WC run on Nb3CrN3 (space group Immm, No. 71) finished: total magnetic moment per atom = 0.14 Bohr magnetons per atom
BEEF-vdW run on MnNi2Al4 (space group R-3m, No. 166) finished: total magnetic moment per atom = 0.26 Bohr magnetons per atom
PBEsol run on Fe5Pt3 (space group I-4m2, No. 119), at 1.5 GPa finished: total magnetic moment per atom = 1.83 Bohr magnetons per atom
GAM run on SrNiMnGe2 (space group I-4m2, No. 119), -1.5% biaxial strain in the (110) plane, other dimensions held finished: total magnetic moment per atom = 0.70 Bohr magnetons per atom
HSE06 run on FeNi7B4 (space group Cmm2, No. 35) finished: total magnetic moment per atom = 0.39 Bohr magnetons per atom
PBEsol run on MnCo2In (space group Fm-3m, No. 225) finished: total magnetic moment per atom = 1.08 Bohr magnetons per atom
HSE06 run on EuNi4Sb2 (space group I4/mcm) finished: total magnetic moment per atom = 1.01 Bohr magnetons per atom
LDA run on MnCuZn6 (space group P4/mmm), +3% biaxial strain in the (001) plane, other dimensions held finished: total magnetic moment per atom = 0.38 Bohr magnetons per atom
LAK run on MgCo2 (space group Fd-3m) finished: total magnetic moment per atom = 1.13 Bohr magnetons per atom
r2SCAN-L run on FeCo2PtN (space group P4/mmm, No. 123), -1% biaxial strain in the (001) plane finished: total magnetic moment per atom = 1.23 Bohr magnetons per atom
r2SCAN run on Nb4W2CoNi (space group R-3m, No. 166), +2% biaxial strain in the (0001) plane finished: total magnetic moment per atom = 0.34 Bohr magnetons per atom
HSE06 run on Cu2CrSe4 (space group Ama2) finished: total magnetic moment per atom = 0.13 Bohr magnetons per atom